formula	symmetry	system	theory	remark	result
iridium monosilicide	Pnma	freestanding (101) thin film (t = 1.25 nm), conduction along [010] at 300 K, partitioned by atomic-sphere projection weights, slab of 18 atomic layers cleaved to leave Ir 0.21 Å above the underlying Si plane on each face	r²SCAN	magnetic here, unlike the bulk, perhaps spuriously; functionals differ widely on its moments	fraction of the ballistic conductance carried by layer 1 from the top (Ir) 13.6 %; fraction of the ballistic conductance carried by layer 2 from the top (Si) 1.1 %; fraction of the ballistic conductance carried by layer 3 from the top (Si) 1.0 %; fraction of the ballistic conductance carried by layer 4 from the top (Si) 0.6 %; fraction of the ballistic conductance carried by layer 5 from the top (Si) 0.8 %; fraction of the ballistic conductance carried by layer 6 from the top (Ir) 16.5 %
titanium disilicide	Cmcm	freestanding (110) thin film (t = 1.14 nm), atomic layers: 20, termination: Si on both faces, as-cut spacing to next Si layer: 0.40 Å, temperature: 300 K, transport direction: [001], projection: atomic spheres	r²SCAN	-	fraction of the ballistic conductance carried by layer 7 from the top (Si) 0.9 %; fraction of the ballistic conductance carried by layer 8 from the top (Si) 0.6 %; fraction of the ballistic conductance carried by layer 9 from the top (Si) 1.1 %; fraction of the ballistic conductance carried by layer 10 from the top (Ti) 7.5 %
W2N	I41/amd	free-standing 1.18 nm thick (001) film, 18 atomic layers, both faces W-terminated and cut 0.14 Å above the next N layer, 300 K, current along the more conductive in-plane <100> axis, by projection on atomic spheres	r²SCAN	-	fraction of the ballistic conductance carried by layer 13 from the top (W) 8.7 %; fraction of the ballistic conductance carried by layer 14 from the top (N) 1.2 %; fraction of the ballistic conductance carried by layer 15 from the top (W) 4.4 %; fraction of the ballistic conductance carried by layer 16 from the top (W) 9.4 %; fraction of the ballistic conductance carried by layer 17 from the top (N) 0.7 %; fraction of the ballistic conductance carried by layer 18 from the top (W) 8.7 %
titanium trialuminide	I4/mmm	freestanding (101) thin film (t = 2.88 nm), D022, 33 layers thick, both faces Al-terminated, termination plane 0.87 Å over the next Al layer, T = 300 K, conduction along [010], decomposed within atom-centred spheres	r²SCAN	-	fraction of the ballistic conductance carried by layer 1 from the top (Al) 1.2 %; fraction of the ballistic conductance carried by layer 2 from the top (Al) 0.5 %; fraction of the ballistic conductance carried by layer 3 from the top (Ti) 11.4 %; fraction of the ballistic conductance carried by layer 4 from the top (Al) 0.6 %; fraction of the ballistic conductance carried by layer 5 from the top (Al) 0.5 %; fraction of the ballistic conductance carried by layer 6 from the top (Al) 0.4 %
Mo3Al	Pm-3n	free-standing 0.46 nm thick (111) film, 7 atomic layers, both faces Al-terminated, 300 K, current along [10-1], by projection on atomic spheres	r²SCAN	-	fraction of the ballistic conductance carried by layer 5 from the top (Al) 0.9 %
copper	Fm-3m	freestanding (100) thin film (t = 1.07 nm), 6 atomic layers thick, top surface covered by an ordered hydrogen overlayer at 7.8 atoms nm⁻², T = 300 K, current ∥ [011], from atomic-sphere projections	r²SCAN	-	ballistic conductance projected onto the H adsorbate, normalized to the total 0.8 %
tantalum metal	Im-3m	freestanding (111) thin film (t = 2.96 nm), 31-layer slab at 300 K, current in the [10-1] direction, from site projections within atomic spheres	r²SCAN	magnetic here, unlike the bulk, perhaps spuriously; functionals differ widely on its moments	relative contribution of atomic layer 7 from the top to the ballistic conductance 3.7 %; relative contribution of atomic layer 8 from the top to the ballistic conductance 3.4 %; relative contribution of atomic layer 9 from the top to the ballistic conductance 3.4 %; relative contribution of atomic layer 10 from the top to the ballistic conductance 3.6 %; relative contribution of atomic layer 11 from the top to the ballistic conductance 3.6 %; relative contribution of atomic layer 12 from the top to the ballistic conductance 3.7 %
Pt2Al3	P-3m1	freestanding (0001) thin film (t = 0.52 nm), conduction along [11-20] at 300 K, partitioned by atomic-sphere projection weights, slab of 5 atomic layers cleaved to leave Al 0.97 Å above the underlying Pt plane on each face	r²SCAN	-	fraction of the ballistic conductance carried by layer 1 from the top (Al) 7.6 %; fraction of the ballistic conductance carried by layer 2 from the top (Pt) 39.1 %; fraction of the ballistic conductance carried by layer 3 from the top (Al) 6.7 %
Mo2N	I41/amd	free-standing 1.19 nm thick (001) film, 18 atomic layers, 300 K, current along the more conductive in-plane <100> axis, by projection on atomic spheres	r²SCAN	-	fraction of the ballistic conductance carried by layer 7 from the top (Mo) 9.4 %; fraction of the ballistic conductance carried by layer 8 from the top (N) 0.9 %; fraction of the ballistic conductance carried by layer 9 from the top (Mo) 7.1 %
TaP	I41md	free-standing 3.04 nm thick (112) film, 28 atomic layers, unlike faces with the top one Ta-terminated, 300 K, current along [1-10], by projection on atomic spheres	r²SCAN	magnetic here, unlike the bulk, perhaps spuriously; functionals differ widely on its moments	fraction of the ballistic conductance carried by layer 7 from the top (Ta) 3.8 %; fraction of the ballistic conductance carried by layer 8 from the top (P) 0.3 %; fraction of the ballistic conductance carried by layer 9 from the top (Ta) 3.2 %; fraction of the ballistic conductance carried by layer 10 from the top (P) 0.1 %; fraction of the ballistic conductance carried by layer 11 from the top (Ta) 2.5 %; fraction of the ballistic conductance carried by layer 12 from the top (P) 0.1 %
cobalt monosilicide	P213	freestanding (110) thin film (t = 0.62 nm), 12-layer slab, both surfaces Si-terminated, cut 0.58 Å above the underlying Co/Si layer, 3.7 F atoms/nm² ordered on the upper surface only, T = 300 K, transport along [001], atomic-sphere projection	r²SCAN	magnetic here, unlike the bulk, perhaps spuriously; functionals differ widely on its moments; very sensitive to the Fermi level	fraction of the ballistic conductance carried by layer 12 from the top (Si) 1.5 %
CuAl2	I4/mcm	free-standing 1.12 nm thick (101) film, 18 atomic layers, both faces Al-terminated and cut 0.34 Å above the next Cu layer, with 4.3 N atoms/nm² adsorbed in an ordered layer on the top face, 300 K, current along [1-1-1], by projection on atomic spheres	r²SCAN	partly reconstructed from the ideal cut	fraction of the ballistic conductance carried by layer 18 from the top (Al) 3.9 %